Simulation summary

## tetragonal ordered AlAs$_{0.5}$P$_{0.5}$ [I-42d], conduction-band electrons
r2SCAN with spin–orbit coupling results
Seebeck coefficient S at room temperature and doping concentration 1e+18 cm⁻³: -458 μV/K
Seebeck coefficient S at room temperature and doping concentration 1e+19 cm⁻³: -264 μV/K
Seebeck coefficient S at room temperature and doping concentration 1e+20 cm⁻³: -99 μV/K
Seebeck coefficient S at room temperature and doping concentration 1e+21 cm⁻³: -25 μV/K

## orthorhombic AlNbO$_4$ (aluminum niobate) [Pbcn], conduction-band electrons
r2SCAN with spin–orbit coupling results
Seebeck coefficient S at room temperature and doping concentration 1e+18 cm⁻³: -618 μV/K
Seebeck coefficient S at room temperature and doping concentration 1e+19 cm⁻³: -420 μV/K
Seebeck coefficient S at room temperature and doping concentration 1e+20 cm⁻³: -228 μV/K
Seebeck coefficient S at room temperature and doping concentration 1e+21 cm⁻³: -73 μV/K

## hexagonal CaGaSn [P6$_3$/mmc], conduction-band electrons
HSE06 with spin–orbit coupling results
Seebeck coefficient S at room temperature and doping concentration 1e+18 cm⁻³: -12 μV/K
Seebeck coefficient S at room temperature and doping concentration 1e+19 cm⁻³: -13 μV/K
Seebeck coefficient S at room temperature and doping concentration 1e+20 cm⁻³: -16 μV/K
Seebeck coefficient S at room temperature and doping concentration 1e+21 cm⁻³: -18 μV/K

## tetragonal In$_2$S$_3$ (indium sulfide) [I4$_1$md], conduction-band electrons
HSE06 with spin–orbit coupling results
Seebeck coefficient S at room temperature and doping concentration 1e+18 cm⁻³: -340 μV/K
Seebeck coefficient S at room temperature and doping concentration 1e+19 cm⁻³: -158 μV/K
Seebeck coefficient S at room temperature and doping concentration 1e+20 cm⁻³: -44 μV/K

## ZnAu2(CN)8·8H2O [P-1], electrons
r2SCAN with spin–orbit coupling results
Seebeck coefficient S at room temperature and doping concentration 1e+18 cm⁻³: -651 μV/K
Seebeck coefficient S at room temperature and doping concentration 1e+19 cm⁻³: -453 μV/K
Seebeck coefficient S at room temperature and doping concentration 1e+20 cm⁻³: -254 μV/K
Seebeck coefficient S at room temperature and doping concentration 1e+21 cm⁻³: -59 μV/K

## Zn4BeS5 [I-4m2], electrons
r2SCAN with spin–orbit coupling results
Seebeck coefficient S at room temperature and doping concentration 1e+18 cm⁻³: -310 μV/K
Seebeck coefficient S at room temperature and doping concentration 1e+19 cm⁻³: -134 μV/K
Seebeck coefficient S at room temperature and doping concentration 1e+20 cm⁻³: -37 μV/K

## monoclinic Ca$_3$AsP [P2$_1$/c], holes
HSE06 with spin–orbit coupling results
Seebeck coefficient S at room temperature and doping concentration 1e+18 cm⁻³: 528 μV/K
Seebeck coefficient S at room temperature and doping concentration 1e+19 cm⁻³: 332 μV/K
Seebeck coefficient S at room temperature and doping concentration 1e+20 cm⁻³: 150 μV/K
Seebeck coefficient S at room temperature and doping concentration 1e+21 cm⁻³: 61 μV/K

## Ba4ZrN4 [P-1], electrons
HSE06 with spin–orbit coupling results
Seebeck coefficient S at room temperature and doping concentration 1e+18 cm⁻³: -517 μV/K
Seebeck coefficient S at room temperature and doping concentration 1e+19 cm⁻³: -320 μV/K
Seebeck coefficient S at room temperature and doping concentration 1e+20 cm⁻³: -139 μV/K
Seebeck coefficient S at room temperature and doping concentration 1e+21 cm⁻³: -23 μV/K

## trigonal MgZn$_2$P$_2$ [P-3m1], conduction-band electrons
r2SCAN with spin–orbit coupling results
remark: The undoped crystal's own electrons and holes change the coefficient by 10 μV/K or more up to 10¹⁸ per cm³ at 900 K, and the second set's often at heavier doping and lower temperature too. Those values hang on the gap, and on giving electrons and holes the same relaxation time. r2SCAN usually makes a gap too narrow. HSE06 gives these bands a gap of 1.22 eV
Seebeck coefficient S at room temperature and doping concentration 1e+18 cm⁻³: -473 μV/K
Seebeck coefficient S at room temperature and doping concentration 1e+19 cm⁻³: -279 μV/K
Seebeck coefficient S at room temperature and doping concentration 1e+20 cm⁻³: -114 μV/K
Seebeck coefficient S at room temperature and doping concentration 1e+21 cm⁻³: -40 μV/K

## orthorhombic MgPt$_3$O$_6$ [Cmmm], conduction-band electrons
HSE06 with spin–orbit coupling results
Seebeck coefficient S at room temperature and doping concentration 1e+18 cm⁻³: -648 μV/K
Seebeck coefficient S at room temperature and doping concentration 1e+19 cm⁻³: -451 μV/K
Seebeck coefficient S at room temperature and doping concentration 1e+20 cm⁻³: -264 μV/K
Seebeck coefficient S at room temperature and doping concentration 1e+21 cm⁻³: -120 μV/K

## cubic PtAs$_2$ (platinum diarsenide) [Pa-3], holes
HSE06 with spin–orbit coupling results
Seebeck coefficient S at room temperature and doping concentration 1e+18 cm⁻³: 519 μV/K
Seebeck coefficient S at room temperature and doping concentration 1e+19 cm⁻³: 323 μV/K
Seebeck coefficient S at room temperature and doping concentration 1e+20 cm⁻³: 143 μV/K
Seebeck coefficient S at room temperature and doping concentration 1e+21 cm⁻³: 48 μV/K

## tetragonal SrCa$_2$PN [P4/mmm], conduction-band electrons
r2SCAN with spin–orbit coupling results
remark: The undoped crystal's own electrons and holes change the coefficient by 10 μV/K or more up to 10¹⁸ per cm³ at 900 K, and the second set's often at heavier doping and lower temperature too. Those values hang on the gap, and on giving electrons and holes the same relaxation time. r2SCAN usually makes a gap too narrow. HSE06 gives these bands a gap of 1.17 eV
Seebeck coefficient S at room temperature and doping concentration 1e+18 cm⁻³: -370 μV/K
Seebeck coefficient S at room temperature and doping concentration 1e+19 cm⁻³: -184 μV/K
Seebeck coefficient S at room temperature and doping concentration 1e+20 cm⁻³: -59 μV/K

## BaY2S4 [Pnma], electrons
HSE06 with spin–orbit coupling results
Seebeck coefficient S at room temperature and doping concentration 1e+18 cm⁻³: -422 μV/K
Seebeck coefficient S at room temperature and doping concentration 1e+19 cm⁻³: -230 μV/K
Seebeck coefficient S at room temperature and doping concentration 1e+20 cm⁻³: -81 μV/K

## orthorhombic AgBiZrS$_4$ [Imma], holes
r2SCAN with spin–orbit coupling results
remark: The undoped crystal's own electrons and holes change the coefficient by 10 μV/K or more up to 10¹⁸ per cm³ at 900 K, and the second set's often at heavier doping and lower temperature too. Those values hang on the gap, and on giving electrons and holes the same relaxation time. r2SCAN usually makes a gap too narrow. HSE06 gives these bands a gap of 1.32 eV
Seebeck coefficient S at room temperature and doping concentration 1e+18 cm⁻³: 498 μV/K
Seebeck coefficient S at room temperature and doping concentration 1e+19 cm⁻³: 307 μV/K
Seebeck coefficient S at room temperature and doping concentration 1e+20 cm⁻³: 144 μV/K
Seebeck coefficient S at room temperature and doping concentration 1e+21 cm⁻³: 35 μV/K

## Ag2MgP2S6 [C2/c], holes
r2SCAN with spin–orbit coupling results
Seebeck coefficient S at room temperature and doping concentration 1e+18 cm⁻³: 622 μV/K
Seebeck coefficient S at room temperature and doping concentration 1e+19 cm⁻³: 425 μV/K
Seebeck coefficient S at room temperature and doping concentration 1e+20 cm⁻³: 239 μV/K
Seebeck coefficient S at room temperature and doping concentration 1e+21 cm⁻³: 101 μV/K

## orthorhombic Y$_4$O$_4$S$_3$ [Amm2], holes
HSE06 with spin–orbit coupling results
Seebeck coefficient S at room temperature and doping concentration 1e+18 cm⁻³: 514 μV/K
Seebeck coefficient S at room temperature and doping concentration 1e+19 cm⁻³: 318 μV/K
Seebeck coefficient S at room temperature and doping concentration 1e+20 cm⁻³: 143 μV/K
Seebeck coefficient S at room temperature and doping concentration 1e+21 cm⁻³: 31 μV/K

## orthorhombic Rb$_2$SiAs$_2$ [Ibam], holes
HSE06 with spin–orbit coupling results
Seebeck coefficient S at room temperature and doping concentration 1e+18 cm⁻³: 502 μV/K
Seebeck coefficient S at room temperature and doping concentration 1e+19 cm⁻³: 307 μV/K
Seebeck coefficient S at room temperature and doping concentration 1e+20 cm⁻³: 135 μV/K
Seebeck coefficient S at room temperature and doping concentration 1e+21 cm⁻³: 50 μV/K

## brizziite (sodium antimonate), holes
HSE06 with spin–orbit coupling results
remark: The holes are so heavy that they may hop rather than move in bands, which the calculation assumes
Seebeck coefficient S at room temperature and doping concentration 1e+18 cm⁻³: 834 μV/K
Seebeck coefficient S at room temperature and doping concentration 1e+19 cm⁻³: 636 μV/K
Seebeck coefficient S at room temperature and doping concentration 1e+20 cm⁻³: 438 μV/K
Seebeck coefficient S at room temperature and doping concentration 1e+21 cm⁻³: 241 μV/K

## hexagonal CdS (cadmium sulfide) [P6$_3$mc], holes
HSE06 with spin–orbit coupling results
Seebeck coefficient S at room temperature and doping concentration 1e+18 cm⁻³: 564 μV/K
Seebeck coefficient S at room temperature and doping concentration 1e+19 cm⁻³: 368 μV/K
Seebeck coefficient S at room temperature and doping concentration 1e+20 cm⁻³: 188 μV/K
Seebeck coefficient S at room temperature and doping concentration 1e+21 cm⁻³: 59 μV/K

## orthorhombic LaYO$_3$ (lanthanum yttrium oxide) [Imma], conduction-band electrons
HSE06 with spin–orbit coupling results
Seebeck coefficient S at room temperature and doping concentration 1e+18 cm⁻³: -460 μV/K
Seebeck coefficient S at room temperature and doping concentration 1e+19 cm⁻³: -266 μV/K
Seebeck coefficient S at room temperature and doping concentration 1e+20 cm⁻³: -106 μV/K
Seebeck coefficient S at room temperature and doping concentration 1e+21 cm⁻³: -36 μV/K

## Zr6O11 [Pmm2], holes
r2SCAN with spin–orbit coupling results
remark: The undoped crystal's own electrons and holes change the coefficient by 10 μV/K or more up to 10¹⁸ per cm³ at 600 K and up to 10¹⁹ at 900 K, and the second set's often at heavier doping and lower temperature too. Those values hang on the gap, and on giving electrons and holes the same relaxation time. r2SCAN usually makes a gap too narrow. HSE06 gives these bands a gap of 1.15 eV
Seebeck coefficient S at room temperature and doping concentration 1e+18 cm⁻³: 559 μV/K
Seebeck coefficient S at room temperature and doping concentration 1e+19 cm⁻³: 361 μV/K
Seebeck coefficient S at room temperature and doping concentration 1e+20 cm⁻³: 164 μV/K
Seebeck coefficient S at room temperature and doping concentration 1e+21 cm⁻³: 37 μV/K

## Ba(PF6)2 [P-4m2], holes
HSE06 with spin–orbit coupling results
remark: The holes are so heavy that they may hop rather than move in bands, which the calculation assumes
Seebeck coefficient S at room temperature and doping concentration 1e+18 cm⁻³: 816 μV/K
Seebeck coefficient S at room temperature and doping concentration 1e+19 cm⁻³: 618 μV/K
Seebeck coefficient S at room temperature and doping concentration 1e+20 cm⁻³: 419 μV/K
Seebeck coefficient S at room temperature and doping concentration 1e+21 cm⁻³: 219 μV/K

## triclinic CeHf$_3$O$_8$ [P1], holes
r2SCAN with spin–orbit coupling results
Seebeck coefficient S at room temperature and doping concentration 1e+18 cm⁻³: 658 μV/K
Seebeck coefficient S at room temperature and doping concentration 1e+19 cm⁻³: 460 μV/K
Seebeck coefficient S at room temperature and doping concentration 1e+20 cm⁻³: 267 μV/K
Seebeck coefficient S at room temperature and doping concentration 1e+21 cm⁻³: 110 μV/K

## monoclinic Ba$_2$CaWO$_6$ (barium calcium tungstate) [C2/m], conduction-band electrons
r2SCAN with spin–orbit coupling results
Seebeck coefficient S at room temperature and doping concentration 1e+18 cm⁻³: -596 μV/K
Seebeck coefficient S at room temperature and doping concentration 1e+19 cm⁻³: -399 μV/K
Seebeck coefficient S at room temperature and doping concentration 1e+20 cm⁻³: -212 μV/K
Seebeck coefficient S at room temperature and doping concentration 1e+21 cm⁻³: -72 μV/K